Calculated properties

Formula; System; Method; d_min(Rh_ads-Rh_surf) [Å]; Nearest surface Rh distance from adsorbate C [Å]; Longest C-C bond length in the adsorbate [Å]; Longest intra-adsorbate Rh-O bond length [Å]; Longest intra-adsorbate C-O bond length [Å]; Longest intra-adsorbate Rh-C bond length [Å]
Rh(acac)(CO)2 adsorbed on Rh(111) precovered with 5.1 O per nm²; 1.57 nm² cell, acac: acetylacetonate; rev-vdW-DF2; 2.54; 1.96; 1.50; 2.11; 1.27; 2.04